Simulation summary

Crystal, Symmetry, Case, Method, Remark, Total energy with respect to the P-4m2-ordered phase [meV per atom]
Ir3NiSi2, Fmmm, -, r2SCAN-L, doubtful: it includes the strain energy of another functional's geometry, 11.12
Ti2Rh2Co2ZnAl, Pmmm, -, HSE03, doubtful: it includes the strain energy of another functional's geometry, 8.449
Mg2CdZnTe4, Pmm2, -, PET-OMat-S+D3(BJ) (machine-learned potential), -, -3.230
In4PAsSb2, Pmm2, -, revPBE0, doubtful: it includes the strain energy of another functional's geometry, -5.717
Ta2OsIr2NiZn2, C222, C222-type ordering, DFT-r2SCAN, doubtful: it includes the strain energy of another functional's geometry, 8.231
Al4As3Sb, I212121, -, DFT (LDA), doubtful: it includes the strain energy of another functional's geometry, -3.664
HgCdSeTe, Pmm2, Pmm2 atomic arrangement with 67% mixed pairs, PBE0-1/3, doubtful: it includes the strain energy of another functional's geometry, 2.980
Hg4SSe2Te, I-42m, -, SCAN+rVV10, doubtful: it includes the strain energy of another functional's geometry, 1.370